Computed values

1. Cu4Pd7Ni (P-1, no. 2): r²SCAN volume per atom 13.6 Å³ per atom
2. Zn5PdIr2Mg2 (P4/mbm, no. 127): r²SCAN unscreened plasma energy of the conduction electrons 4.01 eV, minimum Drude plasma frequency over polarization directions 3.56 eV, energy of the lowest-lying plasmon 14.13 eV, plasmonic FOM (−Re ε/Im ε) at 633 nm 0.48, αs (opaque sample) 40 %, visible light transmission (VLT) through a 10 nm film 36 %
3. Sn5GaNi3 (C2/m, no. 12): r²SCAN volume per atom 21.0 Å³ per atom
4. Pd6Cu5Bi (Cmmm): r²SCAN ρ × λ (worst axis) 20.7 ×10⁻¹⁶ Ω m²
5. Ga2Zn10Y (Fmmm, no. 69): r²SCAN G-modulus 41.5 GPa, modulus of elasticity in tension 107 GPa, ν 0.29, ρ 7.24 g/cm^3, K 85.6 GPa, elastic anisotropy (universal index) 0.57
6. YFeGe2 (P21/m): r²SCAN 4d-projected local density of states at the Fermi level per eV per yttrium atom 0.50, 3d-projected local density of states at the Fermi level per eV per iron atom 0.83, 4s-projected local density of states at the Fermi level per eV per germanium atom 0.034, 4p-projected local density of states at the Fermi level per eV per germanium atom 0.22
7. Tl2ErF5 (Immm): r²SCAN average electron effective mass 0.64 m₀
8. Pb2As2O5 (P21/c): r2SCAN shifted to the HSE06 gap n (λ = 589 nm, E at 9° to a) 2.16, index of refraction for b-polarized light (589 nm) 2.18, RI at 589 nm (close to the ab-plane normal) 2.23